| Formula | System | Theory | Remark | Result |
|---|---|---|---|---|
| a-InGaZnO (In:Ga:Zn = 2:3:1) | O atom (bonded to 3 Ga; 2.45 Å from the defect) at an O vacancy (charge 0; the missing O was bonded to 2 Ga and 1 Zn; nearest metals Ga at 0.9 Å, Ga at 2.0 Å, Zn at 2.2 Å, Zn at 2.9 Å and Ga at 3.2 Å) | LAK on r²SCAN geometries | such values missed their lab check; a learned potential made the glass; includes a lasting rearrangement of the glass | ¹⁷O C_Q 5.10 MHz |
| amorphous gallium-zinc oxide (1:1 Ga:Zn) | O atom (bonded to 2 Ga and 1 Zn; 3.02 Å from the defect) (the higher in coupling of 2 such) at an O vacancy holding two H (charge 0; as two H on metals; the missing O was bonded to 2 Ga and 1 Zn; nearest metals Ga at 1.8 Å, Ga at 2.1 Å, Zn at 2.1 Å, Ga at 3.5 Å and Zn at 3.7 Å) | r²SCAN | such values missed their lab check; a learned potential made the glass | ¹⁷O C_Q 6.45 MHz; asymmetry parameter η of the electric field gradient tensor 0.29 |
| amorphous gallium-zinc oxide (1:5 Ga:Zn) | O atom (bonded to 1 Ga and 3 Zn; 2.86 Å from the defect) at interstitial H (charge -1; as H on metal; nearest metals Zn at 1.6 Å, Zn at 1.8 Å, Zn at 3.1 Å, Zn at 3.2 Å and Ga at 3.3 Å) | r²SCAN | such values missed their lab check; a learned potential made the glass; usually not the lowest form at this charge | ¹⁷O C_Q 2.44 MHz; asymmetry parameter η of the electric field gradient tensor 0.71 |
| amorphous indium-gallium oxide (1:5 In:Ga) | O atom (bonded to 3 Ga; 3.33 Å from the defect) at an O vacancy (charge +2; the missing O was bonded to 3 Ga; nearest metals Ga at 1.9 Å, Ga at 1.9 Å, Ga at 2.0 Å, Ga at 3.5 Å and Ga at 3.6 Å) | r²SCAN | such values missed their lab check; a learned potential made the glass | ¹⁷O C_Q 5.19 MHz; asymmetry parameter η of the electric field gradient tensor 0.39 |
| amorphous In-Ga oxide (In:Ga = 1:2) | O atom (bonded to 2 In and 1 Ga; 2.76 Å from the defect) at interstitial H (charge -1; as H on metal; nearest metals In at 1.8 Å, Ga at 1.9 Å, Ga at 2.6 Å, In at 2.7 Å and Ga at 3.2 Å) | LAK on r²SCAN geometries | such values missed their lab check; a learned potential made the glass; usually not the lowest form at this charge | ¹⁷O C_Q 6.32 MHz |
| amorphous In-Ga-Zn oxide (In:Ga:Zn = 3:2:1) | O atom (bonded to 1 In, 1 Ga and 1 Zn at 1.82 to 2.03 Å), defect-free, quenched sample 8 | HSE06 on r²SCAN geometries | such values missed their lab check; a learned potential made the glass | ¹⁷O C_Q 4.40 MHz |
| a-InGaZnO (In:Ga:Zn = 1:2:1) | O atom (bonded to 1 In, 1 Ga and 1 Zn; 2.78 Å from the defect) at interstitial H (charge -1; as H on metal; nearest metals Ga at 1.6 Å, Zn at 2.6 Å, Ga at 2.8 Å, Zn at 2.9 Å and In at 3.0 Å) | HSE06 on r²SCAN geometries | such values missed their lab check; a learned potential made the glass; usually not the lowest form at this charge; includes a lasting rearrangement of the glass | ¹⁷O C_Q 5.48 MHz |
| amorphous gallium-zinc oxide (1:2 Ga:Zn) | O atom (bonded to 4 Zn at 1.94 to 2.04 Å), quenched structure 5, no defects | r²SCAN | such values missed their lab check; a learned potential made the glass | ¹⁷O C_Q 4.67 MHz; asymmetry parameter η of the electric field gradient tensor 0.09 |
| a-InGaZnO (In:Ga:Zn = 1:3:2) | O atom (bonded to 1 In, 1 Ga and 2 Zn at 1.90 to 2.15 Å), quenched structure 6, no defects | r²SCAN | such values missed their lab check; a learned potential made the glass | ¹⁷O C_Q 3.27 MHz; asymmetry parameter η of the electric field gradient tensor 0.59 |
| amorphous indium-zinc oxide (5:1 In:Zn) | O atom (bonded to 4 In and 1 Zn at 2.11 to 2.47 Å), quenched structure 3, no defects | HSE06 on r²SCAN geometries | such values missed their lab check; a learned potential made the glass | ¹⁷O C_Q -2.75 MHz |
| a-InGaZnO (In:Ga:Zn = 1:1:4) | O atom (bonded to 1 Ga and 3 Zn; to 2 Ga and 2 Zn without the defect; 2.33 Å from the defect) at an O vacancy (charge +2; the missing O was bonded to 4 Zn; nearest metals Zn at 1.9 Å, Zn at 2.0 Å, Zn at 2.2 Å, Zn at 2.5 Å and Zn at 3.4 Å) | LAK on r²SCAN geometries | such values missed their lab check; a learned potential made the glass; includes a lasting rearrangement of the glass | ¹⁷O C_Q -3.83 MHz |
| a-InGaZnO (In:Ga:Zn = 2:1:1) | O atom (bonded to 2 In and 1 Ga; 3.22 Å from the defect) at an O vacancy with one H 2.9 Å away (charge -1; as H on metal; the missing O was bonded to 2 In, 1 Ga and 1 Zn; the metals nearest to the vacant site are Ga at 1.6 Å, In at 1.9 Å, Zn at 2.3 Å, In at 2.3 Å and Zn at 3.0 Å) | r²SCAN | such values missed their lab check; a learned potential made the glass; it may ionize in a larger cell; metals trap two of the electrons, and in HSE06 such forms are almost never as stable as charge +1 | ¹⁷O C_Q 4.90 MHz; asymmetry parameter η of the electric field gradient tensor 0.80 |
| amorphous indium-gallium oxide (1:1 In:Ga) | O atom (bonded to 2 In and 1 Ga at 1.84 to 2.18 Å), quenched structure 5, no defects | HSE06 on r²SCAN geometries | such values missed their lab check; a learned potential made the glass | ¹⁷O C_Q 6.74 MHz |
| a-InGaZnO (In:Ga:Zn = 2:1:3) | O atom (bonded to 1 Ga and 4 Zn at 1.85 to 2.41 Å), quenched structure 4, no defects | HSE06 on r²SCAN geometries | such values missed their lab check; a learned potential made the glass | ¹⁷O C_Q -1.62 MHz |
| amorphous indium-zinc oxide (1:5 In:Zn) | O atom (bonded to 4 Zn; 2.49 Å from the defect) at an O vacancy (charge +2; the missing O was bonded to 1 In and 3 Zn; nearest metals Zn at 2.2 Å, In at 2.3 Å, Zn at 2.3 Å, Zn at 2.5 Å and Zn at 3.3 Å) | r²SCAN | such values missed their lab check; a learned potential made the glass | ¹⁷O C_Q 1.44 MHz; asymmetry parameter η of the electric field gradient tensor 0.58 |
| amorphous Ga<sub>2</sub>O<sub>3</sub> | O atom (bonded to 3 Ga; to 4 Ga without the defect; 1.97 Å from the defect) at an O vacancy (charge +2; the missing O was bonded to 3 Ga; nearest metals Ga at 1.9 Å, Ga at 1.9 Å, Ga at 2.0 Å, Ga at 3.1 Å and Ga at 3.2 Å) | r²SCAN | such values missed their lab check; a learned potential made the glass; the sign means little, as η is near 1 | ¹⁷O C_Q 3.02 MHz; asymmetry parameter η of the electric field gradient tensor 0.93 |